Relaxed structures from a DFT study of Ru substituting for Ni at the coincidence interface of Si-terminated NiSi2(111) with O-terminated α-quartz SiO2(0001)

They can include metastable forms and reference structures, such as a clean host or a free molecule. Learned potentials proposed many of the starting structures, and made any amorphous part.

A periodic cell (Ni36O48RuSi94), relaxed in r2SCAN with the first 33 atoms held:
179
Lattice="9.52 3.2978 0 -7.616 6.5957 0 -0.1953 -0.3357 27.5296" pbc="T T T"
Si -4.753 6.442 22.61
Si -0.022 7.899 22.603
Si -1.244 3.285 22.786
Si 3.394 4.51 22.949
O 3.27 1.289 23.214
O 0.032 6.485 23.381
O -1.68 4.636 23.582
O -0.311 2.35 23.738
O 7.643 2.522 23.679
O -5.038 5.407 23.823
O 2.839 5.8 23.769
O 3.867 3.497 24.172
Si -0.934 5.776 24.534
Si 3.783 1.877 24.675
Si 0.15 2.378 25.323
Si 2.154 5.787 25.291
Si 0.15 8.963 25.319
Si -5.512 5.615 25.396
Si 5.957 5.669 25.535
Ni -1.815 7.686 25.906
Ni 2.075 1.288 26.141
Ni 4.016 4.518 26.146
Ni 0.282 4.607 26.116
Ni 2.062 7.893 26.2
Ni -1.741 1.216 26.251
Ni -3.65 4.499 26.314
Si 5.871 3.309 26.742
Si 0.188 0.184 26.756
Si 2.116 3.443 26.841
Si -1.652 3.479 26.819
Si -3.659 6.703 26.821
Si 3.953 6.721 26.774
Si 0.157 6.785 26.802
Si -1.55 8.13 0.723
Si 4.192 4.813 0.844
Si 0.421 4.883 0.847
Si -1.515 1.579 0.925
Si 2.292 1.589 0.859
Si 2.286 8.178 0.896
Si -3.377 4.898 0.963
Ni 6.099 3.724 1.636
Ni 4.21 7.028 1.63
Ni 0.391 0.487 1.698
Ni -1.471 3.775 1.714
Ni 2.299 3.772 1.728
Ni -3.427 7.09 1.704
Ni 0.366 7.084 1.675
Si 0.408 2.668 2.449
Si 4.198 2.669 2.429
Si 6.121 5.945 2.388
Si -5.329 5.951 2.393
Si -1.513 5.985 2.422
Si 2.28 5.98 2.397
Si 0.388 9.268 2.408
Si 0.382 0.471 4.008
Si -1.496 3.776 4.011
Si 2.298 3.763 4.017
Si 6.091 3.762 3.955
Si 4.193 7.046 3.958
Si -3.425 7.064 3.993
Si 0.385 7.077 3.978
Ni -5.329 5.929 4.726
Ni 2.283 5.979 4.739
Ni 6.106 5.966 4.719
Ni 0.373 9.274 4.743
Ni 0.397 2.665 4.792
Ni 4.204 2.66 4.766
Ni -1.516 5.979 4.752
Si 2.3 1.515 5.517
Si -1.538 1.581 5.532
Si -3.419 4.859 5.521
Si 0.402 4.886 5.529
Si 4.195 4.878 5.473
Si -1.513 8.164 5.541
Si 2.282 8.163 5.517
Si 4.186 2.618 7.095
Si 0.399 2.659 7.114
Si -1.485 5.992 7.083
Si 6.022 6.017 7.138
Si 0.356 9.28 7.081
Si -5.326 5.823 7.154
Si 2.373 6.016 7.161
Ni 4.197 4.778 7.712
Ni 2.292 1.483 7.786
Ni -1.541 1.584 7.819
Ni -3.326 4.91 7.799
Ni 0.407 4.888 7.808
Ni 2.2 8.202 7.784
Ni -1.514 8.163 7.862
Si 2.304 3.724 8.534
Si 0.374 0.451 8.588
Si -1.496 3.771 8.572
Si 6.069 3.776 8.595
Si -3.404 7.043 8.637
Si 0.398 7.074 8.642
Ni 4.192 7.069 8.845
Si 4.207 5.072 10.036
Si 2.337 1.46 10.137
Si -1.491 1.477 10.153
Si -3.539 4.72 10.168
Si 0.32 4.914 10.166
Si 2.465 8.06 10.155
Si -1.5 8.192 10.254
Ni 0.428 0.373 10.843
Ni -1.546 3.687 10.807
Ru 2.293 3.764 10.849
Ni 6.036 3.821 10.847
Ni -3.356 6.939 10.915
Ni 0.431 7.175 10.914
Ni 4.251 7.081 11.47
Si 4.192 2.538 11.563
Si 0.389 2.57 11.576
Si -1.407 5.933 11.653
Si -5.305 6.012 11.711
Si 2.195 5.973 11.657
Si 7.969 2.775 11.755
Si 6.193 5.902 11.785
Ni 4.171 4.792 12.506
Si -1.372 3.023 13.112
Si 4.072 6.675 13.717
Si 8.069 4.027 13.811
Si 3.796 3.154 13.943
Si -0.934 5.217 13.869
O 2.89 7.536 14.475
O -0.154 0.102 14.593
O 0.555 5.066 14.56
O 4.685 1.989 14.664
O 2.325 3.039 14.656
O 5.302 6.609 14.81
O 6.841 4.242 14.904
O -1.792 6.159 14.858
Si 2.172 8.659 15.412
Si 1.345 4.008 15.518
Si -2.589 7.326 15.632
Si 6.067 5.457 15.68
O 0.804 8.072 16.043
O -3.923 6.623 16.181
O 0.282 3.058 16.303
O -2.367 3.011 16.517
O 2.281 4.85 16.544
O 4.951 4.692 16.565
O -6.372 5.8 16.61
O -1.694 7.881 16.852
Si -0.983 3.207 17.323
Si -4.969 6.162 17.309
Si -0.177 8.185 17.323
Si 3.607 4.661 17.468
O -0.862 4.69 17.94
O 7.48 3.047 18.02
O -4.465 4.845 18.12
O 3.534 3.224 18.187
O 2.429 0.794 18.325
O 0.279 7.06 18.385
O -0.981 2.111 18.5
O 3.684 5.87 18.517
Si -0.316 5.723 19.061
Si 3 2.047 19.159
Si 7.896 4.092 19.185
Si 4.307 7.19 19.206
O 3.087 8.023 19.829
O 0.901 5.081 19.921
O -1.603 6.117 19.941
O 1.742 2.587 20.007
O -0.475 0.184 20.112
O 4.249 1.568 20.066
O 6.59 4.445 20.09
O -4.165 3.434 20.346
Si 1.113 3.786 20.88
Si -2.468 7.092 20.881
Si 2.309 8.972 20.865
Si 5.88 5.437 21.166
O -0.368 3.485 21.441
O -3.474 6.089 21.679
O 1.292 8.02 21.684
O -6.121 6.475 21.75
O -1.423 7.958 21.779
O 4.616 4.76 21.927
O 2.131 3.998 22.104
O -2.602 2.554 22.322

A periodic cell (Ni36O48RuSi94), relaxed in r2SCAN with the first 33 atoms held:
179
Lattice="9.52 3.2978 0 -7.616 6.5957 0 -0.1953 -0.3357 27.5296" pbc="T T T"
Si -4.753 6.442 22.61
Si -0.022 7.899 22.603
Si -1.244 3.285 22.786
Si 3.394 4.51 22.949
O 3.27 1.289 23.214
O 0.032 6.485 23.381
O -1.68 4.636 23.582
O -0.311 2.35 23.738
O 7.643 2.522 23.679
O -5.038 5.407 23.823
O 2.839 5.8 23.769
O 3.867 3.497 24.172
Si -0.934 5.776 24.534
Si 3.783 1.877 24.675
Si 0.15 2.378 25.323
Si 2.154 5.787 25.291
Si 0.15 8.963 25.319
Si -5.512 5.615 25.396
Si 5.957 5.669 25.535
Ni -1.815 7.686 25.906
Ni 2.075 1.288 26.141
Ni 4.016 4.518 26.146
Ni 0.282 4.607 26.116
Ni 2.062 7.893 26.2
Ni -1.741 1.216 26.251
Ni -3.65 4.499 26.314
Si 5.871 3.309 26.742
Si 0.188 0.184 26.756
Si 2.116 3.443 26.841
Si -1.652 3.479 26.819
Si -3.659 6.703 26.821
Si 3.953 6.721 26.774
Si 0.157 6.785 26.802
Si -1.554 8.13 0.72
Si 4.187 4.817 0.845
Si 0.416 4.881 0.846
Si -1.526 1.583 0.923
Si 2.289 1.591 0.858
Si 2.281 8.181 0.894
Si -3.379 4.903 0.963
Ni 6.091 3.724 1.634
Ni 4.208 7.038 1.629
Ni 0.378 0.494 1.688
Ni -1.478 3.777 1.721
Ni 2.296 3.772 1.73
Ni -3.428 7.094 1.709
Ni 0.362 7.083 1.667
Si 4.192 2.671 2.438
Si 6.112 5.945 2.387
Si -5.34 5.965 2.385
Si -1.515 5.989 2.425
Si 2.278 5.983 2.389
Si 0.379 9.268 2.399
Si 0.403 2.672 2.45
Si 0.36 0.484 3.997
Si -1.508 3.779 4.016
Si 2.292 3.765 4.018
Si 6.079 3.762 3.953
Si -3.431 7.07 3.997
Si 0.38 7.075 3.969
Si 4.188 7.064 3.956
Ni -5.354 5.959 4.713
Ni 2.288 5.988 4.724
Ni 6.088 5.963 4.721
Ni 0.359 9.27 4.73
Ni 0.385 2.672 4.797
Ni 4.197 2.662 4.78
Ni -1.515 5.981 4.759
Si 2.286 1.535 5.535
Si -1.552 1.577 5.518
Si -3.442 4.87 5.471
Si 0.411 4.896 5.525
Si 4.183 4.879 5.487
Si 2.269 8.172 5.507
Si -1.519 8.163 5.552
Si 4.188 2.608 7.105
Si 0.371 2.667 7.118
Si -5.363 5.863 7.136
Si -1.482 5.979 7.094
Si 2.38 6.027 7.14
Si 6 6.022 7.143
Si 0.335 9.272 7.07
Ni 4.183 4.761 7.737
Ni -3.379 4.934 7.715
Ni 2.273 1.518 7.824
Ni -1.564 1.57 7.796
Ni 0.441 4.896 7.804
Ni 2.182 8.209 7.774
Ni -1.517 8.147 7.886
Si -1.526 3.795 8.508
Si 0.344 0.459 8.581
Si 2.295 3.741 8.564
Si 6.068 3.763 8.606
Si -3.42 7.036 8.631
Si 0.399 7.073 8.662
Ni 4.158 7.054 8.811
Si 4.17 5.039 10.047
Si -3.64 4.776 10.054
Si 2.47 8.091 10.141
Si -1.542 1.449 10.156
Si 2.312 1.553 10.162
Si 0.363 4.92 10.175
Si -1.505 8.134 10.292
Ni 0.446 0.422 10.829
Ru -1.638 3.752 10.823
Ni 2.295 3.806 10.807
Ni 5.965 3.738 10.864
Ni -3.415 6.975 10.908
Ni 0.488 7.171 10.941
Ni 4.229 7.049 11.428
Si 0.448 2.632 11.574
Si 4.102 2.556 11.592
Si 2.192 5.908 11.693
Si -5.33 5.985 11.683
Si -1.39 6.007 11.729
Si 7.967 2.803 11.754
Si 6.168 5.802 11.825
Ni 4.091 4.783 12.477
Si -1.242 3.015 13.172
Si 4.068 6.668 13.695
Si 8.085 4.037 13.824
Si 3.759 3.062 13.895
Si -0.893 5.253 13.935
O 2.905 7.528 14.481
O -0.145 0.083 14.593
O 0.602 5.108 14.613
O 4.696 1.984 14.692
O 2.307 3.011 14.651
O 5.316 6.567 14.768
O 6.843 4.216 14.906
O -1.781 6.14 14.949
Si 2.175 8.644 15.418
Si 1.373 4.006 15.535
Si 6.086 5.445 15.675
Si -2.588 7.332 15.674
O 0.802 8.062 16.047
O -3.933 6.638 16.209
O 0.308 3.067 16.328
O -2.342 3.019 16.486
O 2.33 4.836 16.547
O 4.99 4.705 16.599
O -6.376 5.788 16.622
O -1.697 7.899 16.892
Si -0.976 3.219 17.323
Si -4.977 6.153 17.327
Si -0.171 8.192 17.335
Si 3.641 4.646 17.486
O -0.864 4.704 17.94
O 7.5 3.058 18.019
O -4.469 4.827 18.122
O 3.555 3.199 18.185
O 2.419 0.775 18.355
O 0.287 7.069 18.4
O -0.99 2.129 18.506
O 3.693 5.843 18.552
Si -0.316 5.731 19.065
Si 2.999 2.039 19.166
Si 7.9 4.103 19.188
Si 4.307 7.18 19.218
O 3.085 8.021 19.829
O 0.897 5.089 19.928
O -1.606 6.122 19.942
O 1.741 2.598 20.001
O -0.47 0.194 20.116
O 4.241 1.568 20.085
O 6.59 4.447 20.092
O -4.162 3.441 20.362
Si 1.112 3.791 20.881
Si -2.469 7.091 20.889
Si 2.309 8.974 20.863
Si 5.881 5.437 21.171
O -0.369 3.485 21.441
O -3.47 6.084 21.687
O -6.118 6.474 21.748
O 1.291 8.024 21.683
O -1.424 7.958 21.783
O 4.617 4.758 21.929
O 2.129 3.998 22.106
O -2.6 2.55 22.329

A periodic cell (Ni36O48RuSi94), relaxed in r2SCAN with the first 33 atoms held:
179
Lattice="9.52 3.2978 0 -7.616 6.5957 0 -0.1953 -0.3357 27.5296" pbc="T T T"
Si -4.753 6.442 22.61
Si -0.022 7.899 22.603
Si -1.244 3.285 22.786
Si 3.394 4.51 22.949
O 3.27 1.289 23.214
O 0.032 6.485 23.381
O -1.68 4.636 23.582
O -0.311 2.35 23.738
O 7.643 2.522 23.679
O -5.038 5.407 23.823
O 2.839 5.8 23.769
O 3.867 3.497 24.172
Si -0.934 5.776 24.534
Si 3.783 1.877 24.675
Si 0.15 2.378 25.323
Si 2.154 5.787 25.291
Si 0.15 8.963 25.319
Si -5.512 5.615 25.396
Si 5.957 5.669 25.535
Ni -1.815 7.686 25.906
Ni 2.075 1.288 26.141
Ni 4.016 4.518 26.146
Ni 0.282 4.607 26.116
Ni 2.062 7.893 26.2
Ni -1.741 1.216 26.251
Ni -3.65 4.499 26.314
Si 5.871 3.309 26.742
Si 0.188 0.184 26.756
Si 2.116 3.443 26.841
Si -1.652 3.479 26.819
Si -3.659 6.703 26.821
Si 3.953 6.721 26.774
Si 0.157 6.785 26.802
Si -1.545 8.125 0.722
Si 4.2 4.809 0.841
Si 0.427 4.877 0.846
Si -1.506 1.571 0.923
Si 2.302 1.584 0.857
Si 2.293 8.173 0.894
Si -3.37 4.892 0.962
Ni 6.108 3.72 1.632
Ni 4.217 7.025 1.63
Ni 0.402 0.481 1.696
Ni -1.465 3.765 1.712
Ni 2.31 3.767 1.721
Ni -3.416 7.082 1.708
Ni 0.376 7.077 1.672
Si 0.42 2.663 2.442
Si 4.209 2.663 2.425
Si -5.319 5.947 2.397
Si 6.127 5.94 2.387
Si -1.5 5.975 2.42
Si 2.29 5.972 2.396
Si 0.397 9.262 2.4
Si 6.105 3.754 3.948
Si 0.4 0.463 4.004
Si -1.482 3.765 4.006
Si 2.316 3.754 4.006
Si -3.406 7.049 3.995
Si 4.207 7.042 3.955
Si 0.402 7.069 3.973
Ni -5.312 5.922 4.737
Ni 2.3 5.969 4.738
Ni 6.115 5.957 4.72
Ni 0.388 9.267 4.734
Ni 4.221 2.648 4.759
Ni 0.417 2.658 4.782
Ni -1.49 5.961 4.751
Si 2.318 1.51 5.515
Si -1.521 1.575 5.517
Si -3.398 4.85 5.517
Si 0.426 4.872 5.535
Si 4.21 4.863 5.467
Si -1.493 8.148 5.527
Si 2.294 8.155 5.511
Si 0.415 2.642 7.097
Si 4.218 2.588 7.077
Si -1.449 5.967 7.081
Si 2.396 6.009 7.149
Si 6.032 6.009 7.134
Si 0.376 9.268 7.066
Si -5.306 5.81 7.166
Ni 4.214 4.745 7.708
Ni 2.311 1.48 7.789
Ni -1.519 1.575 7.799
Ni -3.297 4.903 7.794
Ni 0.441 4.858 7.83
Ni -1.479 8.134 7.845
Ni 2.209 8.194 7.78
Si 2.337 3.709 8.528
Si 0.386 0.442 8.567
Si -1.484 3.751 8.568
Si 6.102 3.751 8.555
Si -3.379 7.032 8.623
Si 0.427 7.056 8.644
Ni 4.208 7.054 8.787
Si 4.197 5.071 9.997
Si -1.476 1.485 10.133
Si 2.355 1.508 10.126
Si -3.516 4.742 10.162
Si 0.382 4.871 10.178
Si 2.489 8.065 10.157
Si -1.434 8.154 10.237
Ni 0.466 0.417 10.816
Ni -1.523 3.696 10.807
Ni 2.293 3.745 10.751
Ni 6.067 3.787 10.788
Ni -3.353 6.994 10.905
Ni 0.492 7.1 10.923
Ni 4.27 7.1 11.399
Si 0.449 2.616 11.549
Si 4.2 2.564 11.485
Si 8.017 2.758 11.737
Si -1.412 5.935 11.659
Si 2.204 5.886 11.726
Si -5.286 6.01 11.709
Si 6.204 5.86 11.787
Ru 4.107 4.724 12.457
Si -1.304 3.002 13.09
Si 4.064 6.703 13.727
Si 8.063 4.033 13.812
Si -0.931 5.194 13.874
Si 3.797 3.202 14.122
O 2.892 7.59 14.467
O -0.16 0.134 14.614
O 4.654 1.907 14.613
O 0.558 5.051 14.577
O -4.207 3.376 14.809
O 2.355 3.026 14.867
O 6.835 4.272 14.904
O -1.811 6.095 14.884
Si 2.162 8.685 15.422
Si 1.297 4.021 15.602
Si -2.609 7.28 15.627
Si 6.022 5.473 15.663
O 0.786 8.085 16.026
O -3.948 6.602 16.188
O 0.197 3.065 16.32
O 4.84 4.683 16.456
O -2.453 2.982 16.592
O -6.399 5.798 16.644
O 2.177 4.885 16.661
O -1.713 7.878 16.826
Si -4.986 6.155 17.326
Si -0.199 8.182 17.306
Si -1.051 3.2 17.36
Si 3.571 4.661 17.474
O 7.448 3.04 18.013
O -0.918 4.684 17.97
O -4.465 4.845 18.134
O 3.539 3.211 18.17
O 2.427 0.789 18.341
O 0.262 7.05 18.358
O -1.007 2.103 18.532
O 3.746 5.844 18.533
Si -0.333 5.726 19.062
Si 2.997 2.051 19.161
Si 7.888 4.063 19.191
Si 4.341 7.174 19.224
O 0.89 5.091 19.917
O -1.605 6.143 19.948
O 3.112 7.976 19.866
O 1.736 2.603 19.996
O -0.455 0.139 20.072
O 4.241 1.586 20.08
O 6.598 4.396 20.125
O -4.111 3.42 20.343
Si 1.108 3.797 20.877
Si -2.473 7.108 20.891
Si 2.32 8.95 20.865
Si 5.894 5.417 21.177
O -0.372 3.489 21.439
O -3.475 6.092 21.677
O -6.122 6.474 21.748
O 1.291 8.015 21.685
O -1.429 7.969 21.791
O 4.613 4.764 21.926
O 2.13 4.004 22.099
O -2.595 2.537 22.337

A slab (Ni36O48RuSi94), relaxed in r2SCAN with the first 33 atoms held:
179
Lattice="9.52 3.2978 0 -7.616 6.5957 0 0 0 39.83" pbc="T T F"
Si -4.753 6.442 14.971
Si -0.022 7.899 14.964
Si -1.244 3.285 15.147
Si 3.394 4.51 15.31
O 3.27 1.289 15.575
O 0.032 6.485 15.743
O -1.68 4.636 15.944
O 0.027 9.118 16.041
O -0.311 2.35 16.1
O 2.839 5.8 16.13
O -5.038 5.407 16.185
O 3.867 3.497 16.533
Si -0.934 5.776 16.896
Si 3.783 1.877 17.036
Si 0.15 2.378 17.685
Si 2.154 5.787 17.652
Si 0.15 8.963 17.681
Si -5.512 5.615 17.757
Si 5.957 5.669 17.897
Ni -1.815 7.686 18.267
Ni 2.075 1.288 18.502
Ni 4.016 4.518 18.508
Ni 0.282 4.607 18.478
Ni 7.779 4.514 18.612
Ni 2.062 7.893 18.561
Ni -3.65 4.499 18.675
Si 0.188 0.184 19.118
Si 5.871 3.309 19.104
Si 3.953 6.721 19.136
Si 2.116 3.443 19.202
Si -1.652 3.479 19.181
Si -3.659 6.703 19.183
Si 0.157 6.785 19.164
O 6.501 5.01 6.494
O -1.652 6.477 6.517
O 3.001 8.058 6.518
O 1.883 3.209 6.591
O 7.271 3.976 7.468
O 2.555 2.162 7.62
O 3.387 6.952 7.628
O -1.047 5.507 7.654
Si 6.283 5.107 8.092
Si -2.118 6.665 8.055
Si 2.557 8.286 8.057
Si 1.563 3.326 8.172
O -3.591 6.286 8.527
O 1.031 8.227 8.506
O 0.142 2.897 8.766
O 4.917 4.629 8.766
O -2.544 2.998 8.945
O -6.205 6.037 9.007
O -1.566 7.869 8.974
O 2.236 4.486 9.074
Si -4.746 6.307 9.648
Si -0.12 8.198 9.629
Si -1.129 3.18 9.722
Si 3.678 4.713 9.791
O -0.963 4.669 10.325
O 2.783 1.157 10.361
O 7.371 3.022 10.397
O 3.722 6.161 10.499
O -4.41 5.135 10.721
O 0.256 7.023 10.679
O -1.155 2.119 10.942
O 3.827 3.549 10.909
Si -0.329 5.703 11.399
Si 3.157 2.211 11.523
Si 4.382 7.227 11.519
Si 7.896 4.01 11.57
O 0.894 5.058 12.247
O 1.781 2.589 12.299
O 9.187 3.371 12.281
O -1.571 6.129 12.329
O 3.169 7.843 12.364
O 4.251 1.548 12.493
O 5.449 6.519 12.506
O 6.698 4.231 12.647
Si 1.129 3.764 13.206
Si 2.353 8.924 13.214
Si -2.46 7.068 13.274
Si 5.918 5.352 13.522
O -0.34 3.456 13.808
O 1.264 8.057 14.029
O -3.473 6.054 14.056
O -6.124 6.484 14.111
O -1.445 7.941 14.191
O 4.627 4.771 14.311
O 2.152 3.994 14.432
O -2.618 2.597 14.68
Si -1.746 7.788 20.621
Si 0.228 4.538 20.741
Si 4.001 4.475 20.739
Si 2.104 1.247 20.752
Si 7.812 4.535 20.818
Si 2.094 7.836 20.787
Si -3.568 4.551 20.857
Ni 5.904 3.386 21.529
Ni 4.017 6.694 21.525
Ni 0.198 0.148 21.582
Ni -1.667 3.432 21.609
Ni 2.109 3.434 21.617
Ni -3.62 6.74 21.601
Ni 0.174 6.742 21.556
Si 0.217 2.329 22.331
Si 4.003 2.324 22.31
Si -5.525 5.615 22.289
Si -1.7 5.642 22.309
Si 2.088 5.641 22.283
Si 5.925 5.607 22.278
Si 0.196 8.928 22.286
Si 0.19 0.141 23.895
Si -1.686 3.436 23.907
Si 2.114 3.427 23.907
Si 5.896 3.421 23.85
Si -3.614 6.707 23.892
Si 0.199 6.738 23.866
Si 4.009 6.716 23.855
Ni 4.013 2.3 24.641
Ni -5.53 5.597 24.63
Ni -1.69 5.635 24.642
Ni 5.913 5.626 24.614
Ni 2.102 5.65 24.622
Ni 0.183 8.938 24.612
Ni 0.213 2.338 24.672
Si 4.003 4.526 25.347
Si 2.1 1.185 25.418
Si -3.606 4.527 25.391
Si 0.228 4.55 25.431
Si 7.8 4.544 25.406
Si -1.693 7.821 25.425
Si 2.08 7.83 25.42
Si 3.991 2.24 26.97
Si 0.186 2.339 27.005
Si -1.648 5.632 26.985
Si 2.202 5.693 27.048
Si 0.159 8.953 26.954
Si -5.534 5.486 27.061
Si 5.818 5.687 27.05
Ni 4.001 4.391 27.582
Ni -3.513 4.592 27.648
Ni 2.067 1.16 27.698
Ni 0.256 4.556 27.718
Ni 7.792 4.553 27.678
Ni -1.687 7.814 27.737
Ni 1.971 7.882 27.7
Si 0.156 0.129 28.529
Si -1.686 3.447 28.515
Si 2.111 3.387 28.454
Si 5.905 3.438 28.468
Si -3.612 6.715 28.508
Si 0.197 6.717 28.597
Ni 4 6.708 28.593
Si 3.986 4.667 29.85
Si -3.806 4.427 29.991
Si 7.837 4.429 30.044
Si 2.222 7.739 30.031
Si 2.086 1.215 30.054
Si 0.213 4.57 30.121
Si -1.713 7.812 30.111
Ni 2.148 3.444 30.679
Ni 5.843 3.423 30.702
Ni -7.355 6.651 30.807
Ni -3.65 6.696 30.765
Ru -1.734 3.376 30.892
Ni 0.209 6.786 30.893
Ni 3.862 6.581 31.103
Si 3.937 2.196 31.545
Si -5.485 5.577 31.649
Si -1.726 5.711 31.613
Si 0.167 8.986 31.625
Si 0.316 2.228 31.75
Si 1.91 5.512 31.842
Si 5.872 5.672 31.813
Ni 4.081 4.301 32.214
Si 2.017 3.497 33.139
Si -1.582 2.196 33.242
Si 6.285 3.584 33.158
Si -2.646 4.25 33.252
Si 4.388 7.15 33.367

A slab (Ni36O48RuSi94), relaxed in r2SCAN with the first 33 atoms held:
179
Lattice="9.52 3.2978 0 -7.616 6.5957 0 0 0 39.83" pbc="T T F"
Si -4.753 6.442 14.971
Si -0.022 7.899 14.964
Si -1.244 3.285 15.147
Si 3.394 4.51 15.31
O 3.27 1.289 15.575
O 0.032 6.485 15.743
O -1.68 4.636 15.944
O 0.027 9.118 16.041
O -0.311 2.35 16.1
O 2.839 5.8 16.13
O -5.038 5.407 16.185
O 3.867 3.497 16.533
Si -0.934 5.776 16.896
Si 3.783 1.877 17.036
Si 0.15 2.378 17.685
Si 2.154 5.787 17.652
Si 0.15 8.963 17.681
Si -5.512 5.615 17.757
Si 5.957 5.669 17.897
Ni -1.815 7.686 18.267
Ni 2.075 1.288 18.502
Ni 4.016 4.518 18.508
Ni 0.282 4.607 18.478
Ni 7.779 4.514 18.612
Ni 2.062 7.893 18.561
Ni -3.65 4.499 18.675
Si 0.188 0.184 19.118
Si 5.871 3.309 19.104
Si 3.953 6.721 19.136
Si 2.116 3.443 19.202
Si -1.652 3.479 19.181
Si -3.659 6.703 19.183
Si 0.157 6.785 19.164
O 6.505 5.017 6.498
O -1.658 6.468 6.519
O 3 8.063 6.519
O 1.881 3.201 6.596
O 7.269 3.978 7.471
O 2.554 2.157 7.627
O 3.381 6.953 7.626
O -1.05 5.501 7.659
Si 6.282 5.108 8.096
Si -2.122 6.659 8.057
Si 2.554 8.287 8.058
Si 1.559 3.321 8.176
O -3.594 6.28 8.532
O 1.027 8.232 8.503
O 0.138 2.892 8.769
O 4.91 4.632 8.761
O -2.547 2.994 8.955
O -6.208 6.034 9.012
O -1.57 7.866 8.973
O 2.231 4.484 9.076
Si -0.124 8.198 9.627
Si -1.13 3.175 9.729
Si -4.749 6.304 9.653
Si 3.674 4.712 9.79
O -0.962 4.664 10.331
O 2.782 1.153 10.366
O 7.363 3.02 10.397
O 3.716 6.16 10.499
O -4.414 5.131 10.727
O 0.256 7.021 10.673
O -1.153 2.113 10.948
O 3.828 3.547 10.906
Si -0.33 5.705 11.399
Si 3.155 2.212 11.523
Si 4.388 7.216 11.523
Si 7.902 3.999 11.572
O 1.778 2.595 12.294
O 9.201 3.35 12.26
O 0.892 5.065 12.253
O -1.575 6.137 12.324
O 3.186 7.822 12.391
O 4.246 1.553 12.5
O 5.464 6.498 12.49
O 6.716 4.215 12.663
Si 1.128 3.768 13.207
Si 2.36 8.916 13.215
Si -2.462 7.07 13.275
Si 5.925 5.341 13.523
O -0.341 3.456 13.807
O 1.262 8.059 14.028
O -3.474 6.053 14.054
O -6.125 6.487 14.112
O -1.446 7.941 14.193
O 4.628 4.769 14.309
O 2.151 3.993 14.433
O -2.619 2.598 14.682
Si -1.744 7.787 20.622
Si 0.225 4.54 20.742
Si 4.002 4.475 20.737
Si 2.105 1.247 20.753
Si 7.814 4.531 20.818
Si 2.095 7.834 20.787
Si -3.572 4.55 20.858
Ni 5.905 3.385 21.526
Ni 4.013 6.691 21.532
Ni 0.202 0.144 21.585
Ni -1.671 3.428 21.603
Ni 2.107 3.437 21.612
Ni -3.62 6.739 21.602
Ni 0.176 6.743 21.564
Si 0.216 2.33 22.325
Si 4.002 2.325 22.305
Si -5.522 5.611 22.296
Si -1.7 5.639 22.307
Si 2.087 5.638 22.296
Si 5.922 5.605 22.283
Si 0.196 8.929 22.289
Si 5.893 3.421 23.846
Si 0.197 0.138 23.897
Si -1.692 3.433 23.899
Si 2.111 3.43 23.902
Si -3.61 6.707 23.892
Si 0.203 6.745 23.87
Si 4.002 6.712 23.861
Ni 4.007 2.305 24.637
Ni -5.518 5.592 24.646
Ni -1.682 5.629 24.635
Ni 5.903 5.622 24.622
Ni 0.184 8.95 24.624
Ni 0.21 2.339 24.661
Ni 2.096 5.645 24.65
Si 2.098 1.188 25.41
Si -3.595 4.523 25.404
Si 0.225 4.541 25.446
Si 3.998 4.52 25.367
Si 7.799 4.555 25.413
Si -1.697 7.822 25.402
Si 2.081 7.833 25.419
Si 3.987 2.247 26.957
Si 0.2 2.336 26.983
Si -1.638 5.638 26.963
Si 5.797 5.684 27.041
Si 0.163 8.975 26.956
Si -5.521 5.476 27.07
Si 2.201 5.691 27.068
Ni 3.989 4.373 27.623
Ni 2.068 1.168 27.692
Ni -3.479 4.586 27.676
Ni 7.8 4.587 27.7
Ni -1.689 7.818 27.706
Ni 1.968 7.892 27.699
Ni 0.244 4.534 27.755
Si 5.912 3.436 28.438
Si 0.167 0.134 28.512
Si 2.109 3.376 28.491
Si -1.675 3.452 28.54
Si -3.611 6.73 28.476
Si 0.192 6.725 28.554
Ni 4.002 6.696 28.556
Si 3.975 4.688 29.889
Si 2.097 1.205 30.042
Si -3.766 4.451 29.981
Si 7.86 4.503 30.041
Si 2.205 7.759 30.026
Si 0.186 4.551 30.122
Si -1.712 7.853 30.06
Ni 5.917 3.471 30.66
Ni -3.637 6.685 30.741
Ni 0.237 0.091 30.794
Ni 2.088 3.425 30.753
Ni 0.172 6.769 30.842
Ni -1.704 3.402 30.856
Ni 3.923 6.684 31.05
Si 3.997 2.195 31.508
Si -1.745 5.679 31.549
Si 5.961 5.697 31.631
Si 0.194 8.954 31.603
Si 0.31 2.251 31.727
Si -5.508 5.634 31.678
Si 1.917 5.627 31.79
Ru 4.083 4.367 32.3
Si 6.372 3.651 33.068
Si -1.542 2.218 33.167
Si 1.868 3.728 33.202
Si -2.633 4.215 33.167
Si 4.471 7.068 33.294
